OFR2 run on HfCuSn (space group No. 189) (remark: doubtful: it includes the strain energy of another functional's geometry) finished: formation energy from the elements = -0.2 eV atom⁻¹
PET-OMat-S (machine-learned potential) run on Ru4Pt (space group No. 71) finished: frequency of the lowest Γ-point optical mode (negative values denote imaginary frequencies) = 108.8 cm-1
PBEsol+D3 run on Hg5SSeTe3 (space group No. 160), +1.6% biaxial strain in the (0001) plane, other dimensions held finished: theoretical electronic band gap = 0.0 eV
AM05 run on ordered Hf0.25Ti0.75O2 (space group No. 12) finished: theoretical Eg (direct) = 1.907 eV
DFT-LDA run on Zr5C4O (space group No. 71) finished: formation energy from the elements = -1.5 eV atom⁻¹
DFT-LDA run on FeNb2S6 (space group No. 8), +1.6% uniaxial strain along [010] (remark: doubtful) finished: harmonic average of the effective mass of holes over crystal directions = 1.855 m₀
N12 run on PdTeO3 (space group P21/m), +2% biaxial strain in the (001) plane, other dimensions held finished: median ħω of optical transitions = 4.586 eV
r2SCAN meta-GGA run on HfZr3Pb2As2 (space group No. 156) finished: cell length a = 3.841 angstrom, lattice constant c = 14.25 angstrom, mass density = 9.269 g/cc, mean nearest-neighbour distance = 2.756 angstrom
HSE06 hybrid DFT run on indium bismuthide (space group No. 129), +2% uniaxial strain along [110] finished: theoretical electronic band gap = 0.0 eV
DFT-LDA run on Pd6Se (space group No. 166) finished: DOS near EF (about ±0.2 eV) = 0.808 states/eV per atom
PET-OMat-S (machine-learned potential) run on Ir5Pt3Ni2 (space group Cm), Cm order with 52% unlike pairs finished: formation energy from the elements = 0.0 eV atom⁻¹
PET-OMat-S (machine-learned potential) run on YRuPt (space group No. 74) finished: frequency of the lowest Γ-point optical mode (negative values denote imaginary frequencies) = 43.87 cm-1
r2SCAN meta-GGA run on FeCo2PtNi4 (space group Pmmm) finished: bulk modulus B = 214 GPa
HSE06 hybrid DFT run on TiFe4Ir (space group No. 216) (remark: doubtful) finished: net spin moment = 1.9 μB/atom
DFT-LDA run on PtAlIn (space group P4/nmm), +1.5% uniaxial strain along [100] finished: DOS near EF (about ±0.2 eV) = 0.391 states/eV per atom
DFT (PBEsol) run on Y4AuZn (space group No. 123), -1.2% biaxial strain in the (001) plane finished: DOS near EF (about ±0.2 eV) = 1.493 states/eV per atom, strain energy Es = 1.692 meV atom⁻¹, average in-plane stress (tensile positive) = -0.993 GPa